Formula & Case & Functional & Remark & Ga 1s XPS binding energy shift (initial-state approximation) referenced to the mean of all Ga sites in the defect-free film [eV] & Ga 1s binding energy shift without final-state effects, relative to the same atom in the absence of the defect [eV] \\
\hline
melt-quenched amorphous InGaZnO$_4$ (quench rate 3 K/ps) & Ga atom (bonded to 4 O; 3.91 Å from the defect) at an O vacancy (charge 0; the missing O was bonded to 2 In, 1 Ga and 1 Zn; nearest metals Ga at 1.5 Å, Zn at 1.8 Å, In at 2.0 Å, In at 2.5 Å and Zn at 3.3 Å) & r²SCAN & not checked against measurements; a learned potential made the glass; with the core hole its sign may differ & -0.15 & -0.14 \\